formula  space group  case  method  remark  result
AlSiP  P3m1, no. 156  -  HSE06 with spin–orbit coupling  -  Seebeck tensor component Saa at 900 K without doping -98 uV/K; Sc (undoped, 900 K) -756 uV/K
stannite Cu2HgSiTe4  I-42m  -  r²SCAN+rVV10  -  isochoric specific heat capacity (298 K) 0.219 J/g·K
wurtzite-stannite CdCu₂SiSe₄  -  p-type conduction  r²SCAN with spin–orbit coupling  The undoped crystal's own electrons and holes change the coefficient by 10 μV/K or more up to 10¹⁸ per cm³ at 900 K, and the second set's often at heavier doping and lower temperature too. Those values hang on the gap, and on giving electrons and holes the same relaxation time. r2SCAN usually makes a gap too narrow. HSE06 gives these bands a gap of 1.53 eV  largest ratio of power factor to scattering time at 300 K 8.6 ×10¹⁰ W/(m K² s); largest ratio of power factor to scattering time at 600 K 27 ×10¹⁰ W/(m K² s); largest ratio of power factor to scattering time at 900 K 42 ×10¹⁰ W/(m K² s)
Bi2FePd3O8  P-1  at 600 K  r²SCAN+U  metallic, and in good metals electrons carry most of the heat; the lattice part leaves out scattering by electrons, so may be too high  lattice contribution to the thermal conductivity parallel to a 1.9 W/mK; lattice contribution to the b-axis thermal conductivity 2.7 W/mK; c-axis lattice thermal conductivity 2.4 W/mK
NiK₂O₂  I4/mmm, no. 139  at 300 K  r²SCAN+U  -  lattice thermal conductivity (kL) 3.8 W/mK; isotope-pure lattice thermal conductivity (LTC) 3.8 W/mK; phonon thermal conductivity for a grain size of 100 nm 3.0 W/mK; phonon thermal diffusivity 2.1 mm²/s; volumetric specific heat at constant volume 1.84 MJ/(m³ K); Cv-weighted anharmonic phonon linewidth as % of frequency 3.9
TiTl₂O₃  Pnma, no. 62  -  hybrid DFT (HSE06)  -  optical permittivity ε_opt 4.88; refr. index 2.21; double refraction 0.090; sub-bandgap reflectance 0.142; electronic part of the polarisability (αel) 15.6 Å³ per formula unit
TiTaO4  I41md  -  r²SCAN+U  -  centroid of the Ti-projected phonon DOS 275 cm-1; centroid of the Ta-projected phonon DOS 164 cm-1; centroid of the O-projected phonon DOS 446 cm-1
ZnCu₂SiTe₃S  Cm, no. 8  -  HSE06 with spin–orbit coupling  -  electrical conductivity per relaxation time σ/τ of the undoped material in its most conductive direction at 600 K 0.00023 ×10¹⁸ per Ω m s; electrical conductivity per relaxation time σ/τ of the undoped material in its most conductive direction at 900 K 0.013 ×10¹⁸ per Ω m s; second-largest principal value of intrinsic σ/τ at 600 K 0.00011 ×10¹⁸ per Ω m s; second-largest principal value of intrinsic σ/τ at 900 K 0.0062 ×10¹⁸ per Ω m s; σ3/τ (undoped, 600 K) 8e-05 ×10¹⁸ per Ω m s; σ3/τ (undoped, 900 K) 0.0047 ×10¹⁸ per Ω m s